Simulation summary

## SrCuCmS<sub>3</sub> in Cmcm
HSE results
calculated least direct gap: 2.48 eV
calculated band gap with spin-orbit coupling: 2.21 eV